Within Meep, on r2SCAN, triclinic CuWO4 (P-1, no. 2) (gap: own, wavelength: 248, period: 100, width: 30, height: 150) is found to have a polarization extinction ratio (PER) of the wire grid at 248 nm of 25.6 dB and a wire-grid polarizer transmittance at 248 nm of 47 %.
Ir5Sn7 (I4mm) was studied in r²SCAN, where its mean interband contribution to Im ε between 800 and 2500 nm equals 15.7, its ⟨σ_abs⟩/V over the 700–1350 nm band for a small sphere in H₂O equals 3.4 μm² per μm³ and its ⟨σ_abs⟩/V over the 400–700 nm band for a small sphere in H₂O equals 10.5 μm² per μm³.
Hg2CdTe2S (I-4m2, no. 119) was studied in r2SCAN+rVV10, where its bulk modulus K equals 47 GPa.
osarsite (OsAsS) (P21/c) was studied in r2SCAN+rVV10, where its net spin moment equals 0.00 μB per atom.
Within r²SCAN, CdBeSe2 (Pna21, no. 33) is found to have a formation energy from the elements of -0.83 eV per atom.
rock-salt LaO (Fm-3m) was studied in r²SCAN, where its α²F-weighted log-average phonon energy from r2SCAN equals 15.5 meV, its intrinsic London penetration depth calculated with r²SCAN equals 43 nm, its ξ_clean (r²SCAN) equals 37 nm, its relative spread of the superconducting gap Δ_k across the Fermi surface in r2SCAN equals 21 % and its r2SCAN-calculated λ × mean-squared phonon energy equals 440 meV².
Cs2MnFe(CN)6 (Fm-3m, no. 225) was studied in r²SCAN, where its shear modulus of elasticity equals 14 GPa and its elastic modulus equals 39 GPa.
Tm2CO (C2/c, no. 15) was studied in r²SCAN (remark: 4f moments left out), where its net spin moment equals 0.00 μB per atom.
Within r²SCAN, Li2IrGa (F-43m) is found to have a calculated electronic band gap of 0.00 eV.
Mg4MnSe5 (I-4) was studied in r2SCAN+rVV10, for one domain at 0 K, where its absolute value of the piezoelectric charge constant d_33 along the c axis equals 0.0 pC/N.
the (1 1 1) NdAg8Zn4 surface (I4/mmm, no. 139) was studied in r²SCAN, where its surface energy per unit area equals 1.08 J m⁻².
Within phonons alone in r2SCAN, at 300 K, Ba3Nb2O7 (I4/mmm, no. 139) is found to have an electron mean free path λ (300 K) of 12.4 nm and a phonon-limited electrical resistivity at room temperature of 20.39 μΩ cm.